Calculated properties

With DFT-r2SCAN, we obtain for Au6Si [P4/mmm] an electronic density of states near the Fermi level (within about 0.4 eV) of 0.305 states/eV per atom.

With vdW-DF3-opt2, we obtain for Zr2Ta4C5Si [Pm, No. 6] an electronic density of states near the Fermi level (within about 0.4 eV) of 0.315 states/eV per atom.

Calculations on Bi_{Sb} in La6RhSb2 [P31m, No. 157] (1 out of 6) with DFT-HSE06 yield an electronic density of states near the Fermi level (within about 0.4 eV) of 0.946 states/eV per atom.

With DFT-PBEsol, we obtain for Au_{In} in AgInSe2 [R-3m, No. 166] (1 out of 7) an electronic density of states near the Fermi level (within about 0.4 eV) of 0.258 states/eV per atom.

Calculations on K3ZrNb2O9 [P-3m1, No. 164] with EV93 yield an electronic density of states near the Fermi level (within about 0.4 eV) of 0.422 states/eV per atom.

Calculations on Ni_{Ru} in MgSc3Ru2 [P4/mmm, No. 123] (1 out of 8) with DFT-PBEsol yield an electronic density of states near the Fermi level (within about 0.4 eV) of 0.555 states/eV per atom.

With vdW-DF3-opt1, we obtain for Vac_{Au}^{0} in Ca2Ir3AuGe4 [P-4m2, No. 115] (supercell of 40 atoms) an electronic density of states near the Fermi level (within about 0.4 eV) of 0.522 states/eV per atom.

Calculations on Ga_{In} in Zr6AgIn [Pm-3, No. 200] (1 out of 4) with DFT (LDA) yield an electronic density of states near the Fermi level (within about 0.4 eV) of 1.007 states/eV per atom.

With HISS, we obtain for ordered SrMg0.5Zn0.5 [P4/mmm, No. 123] an electronic density of states near the Fermi level (within about 0.4 eV) of 0.696 states/eV per atom, a polycrystalline shear modulus in the Voigt-Reuss-Hill approximation of 13.82 GPa, a Young's modulus (Voigt–Reuss–Hill average) of 34.10 GPa, a C11 of 36.32 GPa, a C12 of 12.26 GPa and a C13 of 17.10 GPa.

Calculations on La2PtPd5 [Pbam, No. 55] with r2SCAN+SOC yield an electronic density of states near the Fermi level (within about 0.4 eV) of 0.309 states/eV per atom.

With rVV10, we obtain for As_{S} (site 2 of 2) in Pt3S2Se2Te2 [P3m1, No. 156] (1 out of 8) an electronic density of states near the Fermi level (within about 0.4 eV) of 0.329 states/eV per atom.

With MS-PBEl, we obtain for Pb_{In} in Ba2InReO6 [Fm-3m, No. 225] (1 out of 4) an electronic density of states near the Fermi level (within about 0.4 eV) of 0.299 states/eV per atom, a spin polarisation in the vicinity of the Fermi level of 92.34 %, a M_tot per cell of 7 μ_B and a highest spin moment of any atom of 1.873 μ_B.

With DFT-r2SCAN, we obtain for Pt2Te3 [C2/m, No. 12] an electronic density of states near the Fermi level (within about 0.4 eV) of 0.308 states/eV per atom.

Calculations on Sc10SnSiSe8 [P4/m, No. 83] with HSE12 yield an electronic density of states near the Fermi level (within about 0.4 eV) of 0.325 states/eV per atom.

With r2SCAN-L, we obtain for Ag_{Cu}^{0} (site 2 of 2) in AgCu2I4 [I-4, No. 82] (supercell of 35 atoms) an electronic density of states near the Fermi level (within about 0.4 eV) of 0.795 states/eV per atom.

With DFT-PBEsol, we obtain for Co2Pt2NiRh2 [Pm, No. 6] an electronic density of states near the Fermi level (within about 0.4 eV) of 1.363 states/eV per atom, a spin polarisation in the vicinity of the Fermi level of -25.59 %, a highest spin moment of any atom of 1.874 μ_B and a formation energy referenced to the R3m phases of Co2Pt2Ni3 and Co2Pt2Rh3 of 16.19 meV atom⁻¹.